LaPS (Pnma) (at 600 K) was studied in r2SCAN (remark: metallic, and in good metals electrons carry most of the heat; the lattice part leaves out scattering by electrons, so may be too high), where its κ_lat (a axis) equals 1.7 W m⁻¹ K⁻¹, its κ_lat (b axis) equals 4.7 W m⁻¹ K⁻¹ and its lattice thermal conductivity κl in the c direction equals 3.4 W m⁻¹ K⁻¹.